Simulation summary

crystal  symmetry  case  theory  remark  surface energy per unit area [J m-2]
PdNiSi₂  Pmn2₁  (100) face, 5.1 Å film  DFT-PBE  doubtful: it includes the strain energy of another functional's geometry  1.6
TiCuAl  P3m1  (11-20) face, 6.9 Å film  DFT (LDA)  doubtful: it includes the strain energy of another functional's geometry  1.8
Pt₃Au  Pm-3m  (111) face, 11.6 Å film  MACE-MPA-0 (machine-learned potential)  -  1.3
Ga₃As₂Sb  I-4m2  (100) face, 8.2 Å film  PBE+D3(BJ)  doubtful: it includes the strain energy of another functional's geometry  0.7
Ga₂AlAs₂Sb  Cm  (010) face, 8.4 Å film  DFT-r2SCAN  doubtful: it includes the strain energy of another functional's geometry  0.7
Al5N3As2  I-4m2  (100) surface, 3.5 Å film  SevenNet-0 (machine-learned potential)  -  0.5
FeB-type TiSi  Pnma  (100) face, 6.4 Å film  PET-OMAD-S (machine-learned potential)  -  2.5
TaNbN2  P-6m2  (11-20) surface, 7.4 Å film  PET-OMAD-S (machine-learned potential)  -  2.6